Simulation summary

According to PBEsol at r2SCAN's lattice, the fluorine interstitial in zinc-blende SiGe (ordered alloy phase, net charge -1, trigonal (C3v) defect symmetry) (remark: the cell may be too small; may depend on the cell's size and k-points) has a F-Si bond distance at the defect site of 1.912 Å.
According to harmonic transition-state theory on rev-vdW-DF2, the reaction CHCHC* → CHC* + CH* on Co/Si-terminated CoSi(100) (remark: this method missed its lab check on barriers) has a 200 °C forward rate constant, log10(k/s⁻¹) of -5.2, a 300 °C forward rate constant, log10(k/s⁻¹) of -1.9, a 400 °C forward rate constant, log10(k/s⁻¹) of 0.4 and a log10 of the backward rate constant in site⁻¹ s⁻¹ at 300 °C and unit coverages of 4.1.
At the optB88-vdW//rev-vdW-DF2 level, the reaction CH3OH* → CH2OH* + H* on Ir(211) (remark: not checked against measurements) shows a ΔE of reaction with adsorbates at infinite separation of -0.69 eV.
At the transition-state theory on r2SCAN+rVV10 (no better than guessing on published processes) level, the initial uptake of tricarbonyl(trimethylenemethane)ruthenium after the inhibitor acetylacetone (enol) (100 Pa; a full layer wherever it stays) on a-Si3N4 (4.3 NH2/nm², 4.3 NH/nm²) vs. a-SiO2 (4.1 OH/nm²) (under 10 Pa of precursor) (remark: this method missed its lab check on sticking probabilities; first steps on ideal surfaces, not a film's selectivity; one patch of a glass that a learned potential made; the limits are for a further step that takes 1 s or no time; the reference surface relaxed to a lower form; the slab has a lower form; this approach missed its lab check on selectivity) shows a lower limit of log10 of the uptake rate on Si3N4 over that on SiO2 at 150 °C of -6.2, a lower limit of log10 of the uptake rate on Si3N4 over that on SiO2 at 250 °C of -6.6, a lower limit of log10 of the uptake rate on Si3N4 over that on SiO2 at 350 °C of -5.3, an upper limit of lg(R_Si3N4/R_SiO2) at T = 150 °C of -2.2, an upper limit of lg(R_Si3N4/R_SiO2) at T = 250 °C of 0.0 and an upper limit of lg(R_Si3N4/R_SiO2) at T = 350 °C of 2.2.
According to r2SCAN on HSE06 geometries, interstitial H next to interstitial N in wurtzite AlN (P63mc) (charge -1, spin 1/2, about Cs symmetry, nucleus: Al with 5 N at 1.92 to 1.99 Å, 1.94 Å from the atom with the most spin, mean of 2 alike) (remark: this charge is never the stable one; the isotropic part lacks core polarization) has an a_iso(²⁷Al) of -21.7 MHz and an axial part b of the aluminum-27 hyperfine interaction (A∥ = A_iso + 2b) of 2.21 MHz.
According to r2SCAN-D4//ωB97X-D3(BJ), dissociative ionization of gaseous BCl2(OSiH3) into BCl(OSiH3) + Cl⁺ + 2 e⁻ by electron impact (remark: not checked against measurements) has a minimum energy thermochemically required for the reaction at 0 K of 18.03 eV.
At the DFT-r2SCAN level, bcc-Mo(110)/H/bcc-Mo(110) with an interfacial H areal density of 7.1 nm⁻² (stacking from bottom to top, close-packed rows parallel) (remark: an idealized interface) shows a mean Bader charge of the interlayer's H atoms of -0.55 e and a nearest-neighbour H–Mo spacing (minimum) of 1.85 Å.
At the rev-vdW-DF2 level, CH adsorbed on the N termination of epsilon-TaN(10-11) (remark: this method missed its lab check) shows a formation energy relative to CH4(g) and H2(g) of 0.24 eV.
At the RPBE level, Sb on Cu's site in θ-CuAl2 (I4/mcm) (remark: not checked against measurements) shows a relaxation volume of 22.2 Å^3, a dE_f/dε for biaxial strain in the (001) plane, tension positive of -96 meV/% and a strain derivative of the defect formation energy under uniaxial tension along [100] of -31 meV/%.
At the LAK on r2SCAN geometries level, an In atom (bonded to 5 O at 2.06 to 2.19 Å) in amorphous In-Ga mixed oxide with a molar In-to-Ga ratio of 3:1 (undefected host, quenched structure no. 2) (remark: such values missed their lab check, which had only other elements; a learned potential made the glass) shows a quadrupole coupling constant C_Q of ¹¹⁵In of 196 MHz.
According to one-shot HSE06 on r2SCAN+rVV10 orbitals and geometries, a Pca2_1 HfO2 (001) slab in vacuum (8 cation layers) (P ∥ c, 2 H2O(ads) per face and 1 H⁺ transferred (+ face → − face) per 26 Å² cell) (remark: not checked against measurements) has a surface energy (mean of both faces, relative to the crystal and free H2O at 0 K) of -0.09 J/m², an E_form from bulk monoclinic P21/c and free molecular H2O at 0 K of 53.2 meV per cation and an E(parent bulk) − E(monoclinic P21/c bulk) of 71.9 meV per cation.
At the scalar-relativistic LDA level, an isolated neutral Ca–Hf atom pair (state: lowest found, energy reference: free atoms) (remark: not checked against measurements; lacks spin-orbit coupling, which matters here) shows a pair potential V(r) at r = 1.6 Å of 10.33 eV, a pair potential V(r) at r = 1.8 Å of 3.927 eV, a pair potential V(r) at r = 2 Å of 1.144 eV, a pair potential V(r) at r = 2.2 Å of 0.109 eV, a pair potential V(r) at r = 2.4 Å of -0.422 eV and a pair potential V(r) at r = 2.6 Å of -0.894 eV.